DFT results

wurtzite ZnO (P6_3mc), pair made of F incorporated on the O sublattice and an O-site vacancy, charge +1, atom: O with 4 Zn at 1.93 to 2.00 Å, 3.1 Å from the defect; PBEsol ΔSCF on r²SCAN geometries (remark: such values missed their lab check); O 1s binding energy shift with respect to the pristine bulk: 0.43 eV
α-quartz SiO2 (P3221), C on O's site next to Sn on Si's site, charge +1, spin 1/2, about C1 symmetry, nucleus: O with 1 C at 1.36 Å and 1 Si at 1.68 Å, 1.36 Å from the atom with the most spin; r²SCAN on HSE06 geometries (remark: this charge is never the stable one; in a test radical the isotropic part was over 25% off the all-electron value); Fermi contact hyperfine coupling a_iso of ¹⁷O: -19.2 MHz; b(¹⁷O) in A∥ = a + 2b: -18.3 MHz
gas-phase dissociative ionization e⁻ + Mo(CO)4(SMe2) → Mo(CO)4 + Me2S⁺ + 2 e⁻; r²SCAN-D4//ωB97X-D3(BJ) (remark: not checked against measurements); thermochemical threshold E_th(0 K): 9.83 eV
parallel-stacked SnS2 (top)/GaSe (bottom) bilayer in the AbbA CaB configuration, sites lettered from the bottom, anions in capitals, strained to a common lattice; r²SCAN+rVV10 (remark: not checked against measurements); computed energy gap: 0.8 eV
gaseous tert-butylhydrazine (tBuNHNH2), N atom (bonded to 2 H and N), isolated molecule; r²SCAN+rVV10; smallest bond length d(N–H): 1.01 angstrom; maximum N–H bond length: 1.02 angstrom; length of the N–N bond: 1.43 angstrom
gas-phase formation of TaF4I and AlFI2 from TaF5 and AlI3 via ligand exchange; collision-limit rate theory on ωB97M-V//ωB97X-D3(BJ) (remark: not checked against measurements; no saddle was found, and the real rate may be far lower); upper bound on log10(k_∞/cm³ molecule⁻¹ s⁻¹) at 100 °C: -11.1; upper bound on log10(k_∞/cm³ molecule⁻¹ s⁻¹) at 200 °C: -10.6; upper bound on log10(k_∞/cm³ molecule⁻¹ s⁻¹) at 300 °C: -10.3; upper bound on log10(k_∞/cm³ molecule⁻¹ s⁻¹) at 400 °C: -10.1
initially bare InP(110), after adsorbing 12.2 Cl per nm², removal of one surface atom as PCl3(g), 1.47 nm² cell; rev-vdW-DF2//r²SCAN+rVV10 (remark: not checked against measurements; a rebuilt layer, which a real surface needn't reach; an upper bound); E_removal (easiest site found, any ligands from the surface): 1.59 eV
the aqueous cleavage of the Si-N bond of Si(NH2)3-NHSiH3 (a cluster model of silicon nitride) by water (helped by HF), 3 further explicit waters, etchant at 1 mol/L, associative path; PBE0-D3(BJ)/SMD//B3LYP-D4 (remark: this method missed its lab check; in ωB97M-V/SMD it lies below a neighboring minimum, so is no barrier from that side); relative Gibbs energy of TS2 (2 H transfers, 25 °C, separated reactants = 0): 9.6 kJ/mol
amorphous indium-gallium oxide (1:5 In:Ga), O atom (bonded to 1 In and 2 Ga; 2.83 Å from the defect) at an O vacancy holding one H (charge -1; as H on metal; the missing O was bonded to 3 Ga; nearest metals Ga at 1.6 Å, In at 1.8 Å, Ga at 2.1 Å, Ga at 3.1 Å and Ga at 3.4 Å); LAK on r²SCAN geometries (remark: such values missed their lab check; a learned potential made the glass; metals trap two of the electrons, and in HSE06 such forms are almost never as stable as charge +1); electric quadrupole coupling constant C_Q of the O-17 nucleus: -5.66 MHz
InGaZnO4 in a low-density amorphous state at 5.24 g/cm³, O atom (bonded to 2 In, 1 Ga and 1 Zn; 2.86 Å from the defect) at an O vacancy holding one H (charge +1; as H on metal; the missing O was bonded to 2 In and 2 Zn; nearest metals Zn at 1.7 Å, In at 2.3 Å, Zn at 2.4 Å, In at 2.8 Å and Zn at 4.3 Å); HSE06 on r²SCAN geometries (remark: such values missed their lab check; a learned potential made the glass; includes a lasting rearrangement of the glass); electric quadrupole coupling constant C_Q of the O-17 nucleus: 2.68 MHz
Si2N2O (Cmc2_1), Ti incorporated on the Si sublattice, charge -2, spin 1, about C1 symmetry, nucleus: Ti with 1 O at 1.91 Å and 3 N at 2.05 to 2.08 Å, part of the defect and with the most spin; hybrid DFT (HSE06) (remark: this charge is never the stable one; the ground state is unsure); Voronoi atomic spin population ρ: 1.635 electrons; PAW-sphere s spin population of the atom: 0.012 electrons; p-orbital spin population in the atom's PAW sphere: 0.013 electrons; atomic d spin population ρ_d (PAW sphere): 1.521 electrons
gas-phase formation of Ir(C2H5)F5 and Al(C2H5)2F from IrF6 and Al(C2H5)3 via ligand exchange; ωB97X-D3(BJ); ΔS_r(T = 298 K, P = 1 bar): 39.2 J/(mol K); zero-point energy correction to the reaction enthalpy: 1.3 kJ/mol
clean GaN(11-20), reaction GaCH3(g) → GaCH3* (adsorption of a growth species), 1.14 nm² cell; ωB97M-V//r²SCAN+rVV10 (remark: not checked against measurements); energy of adsorption (negative when energetically favourable): -2.19 eV
layered hexagonal (held flat) GaN with La on 4.17% of the cation sites, stress-free, one quasi-random Ga46La2N48 cell; DFT (r2SCAN) (remark: not checked against measurements); energy relative to the wurtzite-type (B4) structure: 473.1 meV per formula unit
C–Ar pair (neutral atoms, isolated), lowest electronic state found, relative to the separate atoms; scalar-relativistic CCSD(T) (remark: not checked against measurements); potential energy of interaction with the atoms 0.35 Å apart: 767.5 eV; potential energy of interaction with the atoms 0.4 Å apart: 551.2 eV; potential energy of interaction with the atoms 0.45 Å apart: 410.3 eV; potential energy of interaction with the atoms 0.5 Å apart: 315.6 eV; potential energy of interaction with the atoms 0.6 Å apart: 199.4 eV; potential energy of interaction with the atoms 0.7 Å apart: 124.0 eV
the aqueous cleavage of the Si-O bond of Si(OSiH3)F2-OSiH3 (a cluster model of SiO2) by water (helped by NH3), 3 further explicit waters, etchant at 1 mol/L, an alternative to the lowest path found, associative path; ωB97M-V/C-PCM//B3LYP-D4 (remark: this method missed its lab check); Gibbs energy of activation at 25 °C taken as the largest increase from the reactants or any preceding minimum: 59.8 kJ/mol
amorphous In-Ga-Zn oxide (In:Ga:Zn = 3:1:1), Zn atom (neighbours O at 2.00, 2.03 and 2.04 Å; H at 1.70 Å; nearest metal Zn at 3.08 Å; 1.7 Å from the defect) at an O vacancy holding two H (charge 0; as two H on metals; the missing O was bonded to 1 In and 3 Zn; nearest metals Zn at 1.9 Å, Zn at 2.1 Å, In at 2.1 Å, Zn at 2.8 Å and Zn at 3.3 Å); HSE06 ΔSCF on r²SCAN geometries (remark: not checked against measurements; a learned potential made the glass); Zn 2p BE shift vs. mean Zn BE of the defect-free film: 0.28 eV
near-interfacial V_O in an amorphous HfO2/In2O3 bilayer, both layers amorphous, 1.7 Å into the amorphous HfO2 from interface 2, at a site bonded to 3 Hf + 1 In; hybrid DFT (HSE06) (remark: one site in one model); total spin magnetisation in charge state +2: 0.00 μB; smallest Hf-Hf interatomic distance across the vacant site (charge state +2): 3.35 angstrom
surface dissociation step H2(ad) → 2 H(ad) on iridium(111) with a pre-existing silicon coverage of 16.5 atoms per nm², 1.03 nm² cell; rev-vdW-DF2 (remark: not checked against measurements; the surface itself rearranges; the layer has a lower arrangement that the search missed; the layer is metastable); surface reaction energy ΔE, each adsorbate in its own cell: -1.07 eV
hydroxylated monoclinic ZrO2(-111) facet bearing 4.5 bridging OH groups per square nanometer, reaction MoO2Cl2 → MoO2Cl* + Cl*, 1.33 nm² cell; rev-vdW-DF2//r²SCAN+rVV10 (remark: r2SCAN+rVV10 missed its lab check on barriers; includes a rearrangement of the surface; other bonds change too); barrier height measured from the adsorbed state: 0.52 eV
gas-phase dissociative ionization e⁻ + Se(SMe)2 → Se(SMe)⁺ + SMe + 2 e⁻; CCSD(T)//ωB97X-D3(BJ) (remark: not checked against measurements; spin-contaminated); thermochemical threshold E_th(0 K): 10.55 eV
N(CH3)3/θ-CuAl2(001) (Al-terminated); r²SCAN+rVV10//rev-vdW-DF2 (remark: the same calculation in rev-vdW-DF2 missed its lab check on binding energies); adsorption free energy in the harmonic approximation at 200 °C and 10 Pa: 0.22 eV; adsorption free energy in the harmonic approximation at 300 °C and 10 Pa: 0.47 eV; adsorption free energy in the harmonic approximation at 400 °C and 10 Pa: 0.72 eV
SiH4* on Si-terminated Mo5Si3(110); rev-vdW-DF2 (remark: this method missed its lab check; some starts fell apart, so it may be short-lived); adsorbate binding energy (negative = attractive): -1.12 eV
amorphous Si3N4 with surface densities of 4.3 NH2 and 4.3 NH per nm², reaction N-H* + MoCl5 → N-MoCl4* + HCl at a full inhibitor layer of HCOOH (bound by HCOOH + NH2* → CHO2* + NH3; 4.3 per nm²), less one molecule per cell,, 1.16 nm² cell; HSE06-D3(BJ)//r²SCAN+rVV10 (remark: not checked against measurements; its edge-sharing tetrahedra may be unusually reactive; one patch of a glass that a learned potential made; the slab has a lower form); E_TS relative to the separated reactants: -0.13 eV; barrier height measured from the adsorbed state: 1.22 eV; ΔE_TS, inhibited minus uninhibited surface, each at its best site: 1.14 eV; ΔE, separated reactants → adsorbed products: -1.58 eV; net reaction energy with reactants and products at infinite separation: -1.16 eV
aqueous cleavage of the Si-O bond of Si(OSi(OH)3)2(OH)-OSi(OH)3 (a cluster model of SiO2) by water, 3 further explicit waters, in pure water, associative path; ωB97M-V/C-PCM//B3LYP-D4 (remark: this method missed its lab check; the change with temperature is unreliable); per-bond log10 TST rate (rate in s⁻¹) in water alone at T = 80 °C: -1.3; per-bond log10 TST rate (rate in s⁻¹) in water alone at T = 160 °C: -0.7
aqueous half-reaction [CuF2(H2O)4] + e⁻ ⇌ [CuF2(H2O)2]⁻ + 2 H2O; PBE0-D3(BJ)/SMD//B3LYP-D4 with 12 explicit outer waters (remark: the method's mean absolute error on like measurements is 0.19 V; a structure keeps a stray imaginary mode); standard half-cell reduction potential versus SHE: 0.20 V
hydrogenated amorphous silicon, with 10% H (modelled as H12Si108), one CO molecule; transition-state theory on rev-vdW-DF2 on r²SCAN+rVV10 geometries (remark: not checked against measurements; a learned potential made the glass; for the intact gas, which may also react with the glass; may be too low, as a cell with no path isn't counted; uncertain by an order of magnitude or more; a real film may be far more permeable; in some cells the gas is partly an ion, which semilocal DFT favours); dilute-gas permeability at 25 °C (log10 of the value in mol/(m s Pa), median of 2 cells): -46.1; dilute-gas permeability at 200 °C (log10 of the value in mol/(m s Pa), median of 2 cells): -34.8; dilute-gas permeability at 400 °C (log10 of the value in mol/(m s Pa), median of 2 cells): -29.1
CCHCHCHC(C)CC* → CCHCHCHCC* + C2* on Mo(321); harmonic transition-state theory on rev-vdW-DF2 (remark: this method missed its lab check on barriers); 200 °C forward rate constant, log10(k/s⁻¹): 9.9; 300 °C forward rate constant, log10(k/s⁻¹): 10.5; 400 °C forward rate constant, log10(k/s⁻¹): 10.9; log10 of the reverse reaction rate per site in s⁻¹ at unit coverages and 300 °C: 3.0
antipolar orthorhombic (Pbca) ZrO2 with Al on 6.25% of the cation sites, Sc on 6.25% of the cation sites and compensating vacancies on 3.12% of the O sites, stress-free, one quasi-random Zr28Al2Sc2O62 cell; DFT (r2SCAN) (remark: not checked against measurements); min(a_pc, b_pc, c_pc): 5.046 angstrom; median of the three pseudocubic lattice parameters: 5.079 angstrom; longest pseudocubic lattice parameter: 5.216 angstrom
surface reaction CH3CH(CH3)OH_ads → CH3C(CH3)OH_ads + H_ads on single-crystal Cu(111); optB88-vdW//rev-vdW-DF2 (remark: the same calculation in rev-vdW-DF2 missed its lab check; the saddle is mainly another motion than the bond's breaking); activation energy from the adsorbed reactant: 1.39 eV; transition-state energy relative to the gas-phase reactant: 0.77 eV
gaseous P(NH2)⁺, cation of: amidophosphorus; ωB97M-V//ωB97X-D3(BJ); 2S+1 (ground state): 2
fluorinated monoclinic HfO2(-111) with a surface F density of 18.3 × 10¹⁴ cm⁻², surface Hf atom (bonded to 4 F and 4 O; 2.3 Å below the adsorbate-free surface's top heavy atom) beside intact adsorbed MoO2Cl2, coverage 0.76 per nm²; r²SCAN ΔSCF on r²SCAN+rVV10 geometries (remark: its lab check passed, but had no case like this; the surface is metastable, as it has a lower form; a bond of the surface opens; less sure for a transition metal in a compound); E_B(Hf 4f7/2) − E_B(substrate Hf 4f7/2): 1.10 eV; Hf 4f7/2 BE shift from the substrate line (initial-state part only): 0.88 eV; core-hole screening contribution to the Hf 4f7/2 BE shift relative to the substrate signal: 0.22 eV